DFT results

1. Ge (germanium), Pd on a lattice site, spin-polarized, total moment 1 μB at charge state -1 and 0 μB at charge state -2: HISS + one-dimensional multiphonon theory with HSE06 coupling (remark: the spin is unsure; the carrier changes its orbital on the way; from an extrapolated curve; other routes probably dominate; such values missed their lab check badly, and real capture can be far faster) direct multiphonon capture cross-section at 300 K (hole capture at charge -2) 3.7e-22 cm²
2. alpha-quartz SiO2 in P3221, Mg on Si's site next to interstitial Li, charge +1, spin 1, about C2 symmetry, nucleus: Li with 4 O at 1.89 to 2.04 Å and 1 Mg at 2.58 Å, part of the defect, 4.06 Å from the atom with the most spin: DD-PBE0 on HSE06 geometries (remark: the ground state is unsure) isotropic ⁷Li hyperfine coupling a -0.09 MHz, axial ⁷Li hyperfine coupling b (A∥ = a + 2b) 0.32 MHz, quadrupole coupling eQVzz/h of ⁷Li -0.15 MHz, net spin on the atom (in its Voronoi cell) 0.000 electrons
3. reaction Co(Me-amd)2(g) + 5/7 Si2H6(g) → Co(s) + 10/7 [CH3][N]1[SiH]2[N]([CH3])[C]12[CH3](g) + 8/7 CH2NH(g) + 8/7 CH4(g), Me-amd: N,N'-dimethylacetamidinate: ωB97M(2) with measured sublimation enthalpies (remark: the same calculation in ωB97M-V missed its lab check) reaction enthalpy at 298 K 0.03 eV
4. ferroelectric orthorhombic hafnia, C–Y complex (C_O–Y_Hf), charge 0, spin 1/2, on the O site with 4 Hf at a mean 2.18 Å, about C1 symmetry, nucleus: O with 3 Hf at 2.04 to 2.14 Å, 2.68 Å from the atom with the most spin: DFT-HSE06 (remark: the electron may be partly the host's own) net p spin on the atom (in its PAW sphere) 0.025 electrons
5. In–N bond breaking in In(OH)F(H₂O)-NHIn(OH)₂(H₂O) (InN model cluster) by H₂O₂(aq) with its O–O bond retained, pathway with the entering group first bound to the metal, at 1 M etchant with 3 more explicit waters: r²SCAN-D4/SMD//B3LYP-D4 (remark: this method missed its lab check; includes the metal's uptake of water; the metal may hold too few waters; forms with a further bridge, which can be much lower, were left out) Gibbs energy of the reactant complex relative to the separated reactants (25 °C) -54.2 kJ/mol, Gibbs energy of the first transition state relative to the separated reactants (In-O forms, 25 °C) -38.1 kJ/mol, Gibbs energy of the intermediate relative to the separated reactants (with the bond whole and a new group other than water on the metal, 25 °C) -57.6 kJ/mol, Gibbs energy of the second transition state relative to the separated reactants (In-N breaks and H transfer, 25 °C) 3.2 kJ/mol, Gibbs energy of the product complex relative to the separated reactants (25 °C) -49.4 kJ/mol
6. a-InGaO (In:Ga = 1:1), O atom (bonded to 1 In and 2 Ga; 2.79 Å from the defect) at interstitial H (charge +1; as a hydroxyl; nearest metals Ga at 2.4 Å, Ga at 2.4 Å, In at 2.8 Å, In at 2.9 Å and Ga at 3.0 Å): DFT-r2SCAN (remark: not checked against measurements; a learned potential made the glass; includes a lasting rearrangement of the glass; without the cell's charged background, about 0.2 eV higher per unit of positive charge; with the core hole its sign may differ) initial-state O 1s binding-energy shift (relative to its element's mean in the defect-free film) -0.20 eV, initial-state O 1s binding-energy shift (relative to the same atom without the defect) 0.00 eV
7. the aqueous oxidation of the Si-C bond of Si(OSiH3)2(OH)-CH3 (a cluster model of a low-k organosilicate) by HO2⁻, 3 further explicit waters, etchant at 1 mol/L, multistep oxidation: ωB97M-V/C-PCM//B3LYP-D4 (remark: this method missed its lab check; the change with temperature is unreliable; probably too high, as this functional overestimates saddles with a long O-O bond) log10 of the Eyring rate per bond in s⁻¹ (80 °C, 1 mol/L of etchant) -6.0
8. diamond (carbon), N–O complex (N_C–O_C), charge -1, Cs symmetry, atom: the defect's O, with 2 C as neighbours: DFT-r2SCAN on-site force constant (stiffest axis, with all other atoms held) 53.3 eV/Å², on-site force constant (middle axis, with all other atoms held) 33.1 eV/Å², on-site force constant (softest axis, with all other atoms held) 12.2 eV/Å²
9. V_O + N near the interface of a-HfO₂ on a-In₂O₃, d_int = 2.0 Å (in a-HfO₂, from interface #1): DFT-HSE06 (remark: one site in one model; one charge is only metastable; the defect moves or rebonds away from this site; includes a wider rearrangement of the stack; this method missed its lab check) transition level above valence band of amorphous In2O3 (+4/+3) 2.28 eV
10. In-Ga-Zn oxide (amorphous, 5:1:6 metal atomic ratio), O atom (of a hydroxyl; neighbours Zn at 2.01 Å (which has 4 O), Zn at 2.08 Å (4 O), Zn at 2.14 Å (5 O); H at 0.974 Å; 0.97 Å from the defect) at interstitial H (charge +1; as a hydroxyl; nearest metals Zn at 2.5 Å, Zn at 2.5 Å, Zn at 2.5 Å, Zn at 2.6 Å and Zn at 2.8 Å), broadening = 1 eV, energy calibrated to expt. ZnO peak: r²SCAN with a full core hole (remark: such values missed their lab check; a learned potential made the glass; includes a lasting rearrangement of the glass) onset of the O K-edge absorption (where the cross-section reaches 0.25 Mb) 533.92 eV, centroid of the O K-edge absorption (over 528 to 548 eV) 539.04 eV, peak energy of the O K-edge absorption (the only peak) 537.0 eV
11. oxygen vacancy in amorphous In–La–O (In:La = 5:1): DD-PBE0 (remark: a learned potential made the glass; not checked against measurements) standard deviation over sites of the lowest single-hop barrier (charge +2, the vacancy moves) 0.24 eV
12. In-Ga-Zn oxide (amorphous, 10:1:1 metal atomic ratio), In atom (bonded to 5 O at 2.09 to 2.17 Å), undefected host, quenched structure no. 6: r²SCAN with semicore states (remark: such values missed their lab check, which had only other elements; a learned potential made the glass) quadrupole coupling C_Q of ¹¹⁵In -174 MHz
13. Ca-for-W substitution in a freestanding 2H-phase WS₂ monolayer: rev-vdW-DF2 (remark: such values missed their lab check) transition level above valence band (0/-1) 0.83 eV, transition level below conduction band (0/-1) 1.03 eV, transition level relative to the vacuum level (0/-1) -5.10 eV, transition level above valence band (-1/-2) 1.78 eV, transition level below conduction band (-1/-2) 0.08 eV, transition level relative to the vacuum level (-1/-2) -4.15 eV
14. bare (111)-oriented nickel surface, ordered monolayer of the carboxylic acid C3H6O2 (R-COOH → RCOO* + ½ H2, R = ethyl), areal density 3.85 nm⁻², 1-molecule supercell: rev-vdW-DF2 mean number of bonds to the surface 2 per molecule, mean bond length from the molecule's O to the surface's Ni 1.94 Å
15. ordered Hf₀.₅Zr₀.₅O₂ in Pc, Mg–Si complex (Mg_Hf–Si_Hf), polar orthorhombic phase, Hf and Zr in alternate (001) planes, charge -1, spin 1/2, about C1 symmetry, nucleus: Hf with 7 O at 2.04 to 2.20 Å, 2.04 Å from the atom with the most spin: DD-PBE0 on HSE06 geometries (remark: this charge is never the stable one; the isotropic part lacks core polarization) isotropic ¹⁷⁷Hf hyperfine coupling a -25.2 MHz, axial ¹⁷⁷Hf hyperfine coupling b (A∥ = a + 2b) 0.53 MHz
16. As vacancy with added H near the Al₂O₃/In-terminated InAs(001) interface, 2.0 Å below interface 1 on the InAs side, top Al₂O₃/cation-terminated InAs(001) interface: DFT-r2SCAN (remark: one site in one model; one charge is only metastable; includes a wider rearrangement of the stack; its depth differs with its charge; the same calculation in HSE06 missed its lab check) transition level above valence band of InAs (+2/+1) 0.54 eV, transition level above valence band of InAs (+1/0) 0.03 eV, transition level above valence band of InAs (0/-1) 0.95 eV
17. a-InZnO (In:Zn = 1:2), O atom (bonded to 2 In and 1 Zn; 3.19 Å from the defect) at an O vacancy with one H 2.5 Å away (charge -1; as H on metal; the missing O was bonded to 1 In and 3 Zn; the metals nearest to the vacant site are In at 1.6 Å, Zn at 1.8 Å, Zn at 1.8 Å, Zn at 2.1 Å and In at 3.4 Å): LAK on r²SCAN geometries (remark: such values missed their lab check; a learned potential made the glass; it may ionize in a larger cell; metals trap two of the electrons, and in HSE06 such forms are almost never as stable as charge +1) quadrupole coupling C_Q of ¹⁷O 2.34 MHz
18. P-4m2 Si₃Ge with 1.9×10²⁰ Bi atoms/cm³ occupying 1.56% of the Ge positions, ordered alloy, neutral dopants in a periodic supercell, undoped r2SCAN lattice parameters, without SOC: TASK on r²SCAN geometries (remark: the same calculation in HSE06 missed its lab check) optical effective mass (undoped host with as many electrons in rigid bands) 0.446 m_e, unscreened plasma energy (undoped host with as many electrons in rigid bands) 0.763 eV
19. a-GaZnO (Ga:Zn = 1:1), Zn atom (neighbours O at 1.91, 2.01 and 2.06 Å; H at 1.64 Å; nearest metal Zn at 2.87 Å; 1.64 Å from the defect) at an O vacancy holding one H (charge -1; as H on metal; the missing O was bonded to 2 Ga and 1 Zn; nearest metals Ga at 1.4 Å, Ga at 2.0 Å, Zn at 2.0 Å, Ga at 3.3 Å and Ga at 3.5 Å): LAK on r²SCAN geometries (remark: such values missed their lab check; a learned potential made the glass; metals trap two of the electrons; includes a lasting rearrangement of the glass) quadrupole coupling C_Q of ⁶⁷Zn -24.9 MHz, field-gradient asymmetry η 0.71
20. polar orthorhombic Hf₀.₅Zr₀.₅O₂ with Ti substituting for 12.5% of the cations, biaxially strained (-2%) (111) film, single Hf₁₄Zr₁₄Ti₄O₆₄ SQS, coherent polarization reversal by exchange of the polar and nonpolar spacer layers: HSE06 on r²SCAN+rVV10 geometries (remark: not checked against measurements) switching barrier 30.4 meV per formula unit
21. a-InGaZnO₄ with 6.9 surface OH sites per nm², band of the umbrella of CH3 bonded to C (mixed with the wag of CH2 bonded to C and N; 2 modes per cell) at the reacting site before the step O-SiH2(NEt2)* + H2O → O-SiH2(OH)* + HNEt2 (earlier: SiH2(NEt2)2 binds at O-H and loses NEt2 as HNEt2), in-plane cell area of 1.2 nm²: r²SCAN+rVV10 (remark: such values missed their lab check in r2SCAN+rVV10; one small patch, and a learned potential made the glass) harmonic wavenumber of the band's lowest mode 1384 cm-1, harmonic wavenumber of the band's highest mode 1391 cm-1
22. gas-phase dissociation Te(NEt2)(OH)⁺ → Te(OH) + NEt2⁺ (rearranged): ωB97M-V//ωB97X-D3(BJ) (remark: not checked against measurements; the ion is at best metastable) dissociation energy at 0 K -0.34 eV
23. hydroxylated β-Ga₂O₃(010) surface with 5.8 terminal and 5.8 bridging OH groups per nm², surface Ga atom (bonded to 5 O, and to F of the adsorbate; 1.9 Å below the adsorbate-free surface's top heavy atom; Ga-O 1.88 to 2.07 Å, Ga-adsorbate F 2.14 Å) beside intact adsorbed MoF6, θ = 0.73 nm⁻²: PBEsol ΔSCF on r²SCAN+rVV10 geometries (remark: its lab check passed, but had no case like this; its calibration, in a metal, may not carry over; at best metastable, as a reacted form is lower; a bond of the surface opens) core-level Ga 2p3/2 binding energy (from the vacuum level of the adsorbate-free surface, calibrated to one measured line) 1122.32 eV
24. CuCl surface with (110) orientation, ligand transfer Cl* + Hacnac → acnac* + HCl (acnac = 4-iminopent-2-en-2-olate), which hands acnac to a top Cu atom (originally bonded to 3 Cl), surface area of 1.60 nm² per cell: r²SCAN+rVV10 (remark: this method missed its lab check on barriers; a higher saddle may lie on the way; no saddle was found; other bonds change too; the product has a lower form; the whole slab distorted, so it may not be the real surface) overall barrier (largest rise from any state to a later one, desorption included) 2.57 eV